1. rhombohedral ordered ScTe₀.₅S₀.₅ [R3m], +1% isotropic strain within the (10-10) plane: r²SCAN strain-induced change in total energy 2.238 meV/atom, mean in-plane stress σ_∥ (positive = tensile) 1.738 GPa
2. trigonal ZrSiC₂ [P3m1], +2% (0001) biaxial strain, out-of-plane dimension fixed: PBEsol strain-induced change in total energy 11.21 meV/atom, mean in-plane stress σ_∥ (positive = tensile) 6.910 GPa
3. orthorhombic cobalt nickel silicide (CoNiSi₄) [Pmmn], +3% (100) biaxial strain, out-of-plane dimension fixed: MACE-MPA-0 (machine-learned potential) strain-induced change in total energy 27.20 meV/atom, mean in-plane stress σ_∥ (positive = tensile) 9.937 GPa
4. Mg4SiGeO8 [F-43m], +1.5% biaxial strain in the (001) plane: PBEsol strain-induced change in total energy 4.095 meV/atom, mean in-plane stress σ_∥ (positive = tensile) 4.609 GPa